tetragonal Li3AuGa2 (I41/amd, no. 141) | r2SCAN meta-GGA | interband ε2 (0.5 eV): 52 | interband ε2 (0.75 eV): 51 | interband ε2 (1 eV): 25 | interband ε2 (1.25 eV): 13 | interband ε2 (1.5 eV): 8.5 | interband ε2 (2 eV): 6.3